## copper(II) tantalate (CuTa2O6) (P-1, triclinic), (100) surface plane, film thickness 3.6 Å
HSEsol results
remark: not the ground state
electron affinity: 4.3 eV

## CsAuTe (Pmma), (001) surface, 14.5 Å film
PBEsol results
electron affinity: 2.4 eV

## barite-type potassium fluoroborate, (001) surface plane, film thickness 10.5 Å
LDA results
electron affinity: 1.7 eV

## Sr2OsH6 (Fm-3m, cubic), (110) surface plane, film thickness 8.0 Å
HSE06 results
electron affinity: 2.0 eV

## Ge2SeTe, 2D sheet
rMS-RPBEl results
electron affinity: 3.4 eV

## SrPbSe2 (R-3m, rhombohedral), (11-20) surface plane, film thickness 4.4 Å
PBEsol results
electron affinity: 2.4 eV

## Tl2CdGeS4 (I-42m, tetragonal), (100) surface plane, film thickness 7.7 Å
MGGAC results
electron affinity: 4.7 eV

## ScTaN2 (P63/mmc), (11-20) surface, 6.1 Å film
r²SCAN results
electron affinity: 3.5 eV